Computed values

HSEsol+SOC gives AuPd2Sn (space group #156) a calculated band gap of 0.00 eV.
r2SCAN+D3(BJ) predicts that Ca2PbBr6 (space group #12) (-1.2% equibiaxial strain in (001)) has a lattice constant a of 17.40 Å, a lattice constant b of 4.237 Å, a lattice constant c of 8.137 Å, a density of 4.272 g/cm³, a mean distance to the nearest neighbour of 2.908 Å and a shortest distance from Br to its first shell of neighbours of 2.891 Å.